Calculated properties

Task: estimate the DFT-r2SCAN result for Pd3La2P in No. 69.
Answer: mean Bader basin volume (La) 21.3 Å³, mean Bader basin volume (Pd) 22.6 Å³ and mean Bader basin volume (P) 21.2 Å³

Q: What does r2SCAN+U give for MnCoB2O5 in No. 2?
A: The mean Bader basin volume (Co) is 9.4 Å³, the mean Bader basin volume (Mn) is 10.3 Å³, the mean Bader basin volume (B) is 1.5 Å³ and the mean Bader basin volume (O) is 13.6 Å³.

Task: estimate the DFT-r2SCAN result for RbNbAs2O8 in No. 12.
Answer: mean Bader basin volume (Rb) 27.6 Å³, mean Bader basin volume (Nb) 8.8 Å³, mean Bader basin volume (As) 8.2 Å³ and mean Bader basin volume (O) 17.2 Å³

Q: What does r2SCAN+U give for NpBa2Cs2O6 in No. 12?
A: The mean Bader basin volume (Cs) is 35.7 Å³, the mean Bader basin volume (Ba) is 25.6 Å³, the mean Bader basin volume (Np) is 14.3 Å³ and the mean Bader basin volume (O) is 17.4 Å³.

Q: What does r2SCAN+rVV10 give for GaLa6Sb2 in No. 189?
A: The mean Bader basin volume (La) is 29.5 Å³, the mean Bader basin volume (Ga) is 33.5 Å³ and the mean Bader basin volume (Sb) is 42.6 Å³.

Q: What does DFT-r2SCAN give for Al6ZnAg3 in No. 164?
A: The mean Bader basin volume (Ag) is 19.5 Å³, the mean Bader basin volume (Zn) is 17.0 Å³ and the mean Bader basin volume (Al) is 14.4 Å³.

Task: estimate the DFT-r2SCAN result for D019 titanium trialuminide.
Answer: mean Bader basin volume (Ti) 12.4 Å³ and mean Bader basin volume (Al) 16.7 Å³

Q: What does r2SCAN+rVV10 give for Nb6Rb3SBr17 in No. 15?
A: The mean Bader basin volume (Rb) is 29.0 Å³, the mean Bader basin volume (Nb) is 14.0 Å³, the mean Bader basin volume (S) is 15.5 Å³ and the mean Bader basin volume (Br) is 33.3 Å³.

Q: What does DFT-r2SCAN give for gadolinium thiophosphate in No. 142?
A: The mean Bader basin volume (Gd) is 17.1 Å³, the mean Bader basin volume (P) is 9.9 Å³ and the mean Bader basin volume (S) is 28.2 Å³.

Task: estimate the r2SCAN+rVV10 result for C10H12N2O2 in P21.
Answer: mean Bader basin volume (C) 8.6 Å³, mean Bader basin volume (H) 6.1 Å³, mean Bader basin volume (O) 15.6 Å³ and mean Bader basin volume (N) 13.3 Å³

Q: What does DFT-r2SCAN give for Zn2ScGe2 in No. 63?
A: The mean Bader basin volume (Sc) is 11.2 Å³, the mean Bader basin volume (Zn) is 14.4 Å³ and the mean Bader basin volume (Ge) is 21.3 Å³.

Task: estimate the DFT-r2SCAN result for InRuY2 in No. 123.
Answer: mean Bader basin volume (Y) 16.2 Å³, mean Bader basin volume (Ru) 28.1 Å³ and mean Bader basin volume (In) 32.3 Å³